Compound, Functional, Mo-F bond length in the transition state (breaking bond) [Å], "ν_imag of the transition state (magnitude, slab frozen) [cm^-1]", q_Bader(ads) at the TS [e], ZPVE correction to the forward barrier height [eV]
surface reaction MoF(ads) → Mo(ads) + F(ads) on Mo(110), rev-vdW-DF2, 2.80, 132, -0.66, -0.02